With transition-state theory on r2SCAN+rVV10 (no better than guessing on published processes), we obtain for the initial uptake of dichlorobis(cyclopentadienyl)hafnium after the inhibitor acetic acid (100 Pa; a layer with a one-molecule gap in each cell wherever it stays) on bare W(110) vs. a-SiO2 (4.1 OH/nm²) (gas-phase precursor at a pressure of 10 Pa) (remark: this method missed its lab check on sticking probabilities; first steps on ideal surfaces, not a film's selectivity; one patch of a glass that a learned potential made; the reference surface relaxed to a lower form; the slab has a lower form; this approach missed its lab check on selectivity; uptake on SiO2 may be too high; uptake on W(110) is rough) a log10 of the uptake selectivity for W(110) over SiO2 (ratio of rates) at 150 °C of -15.9.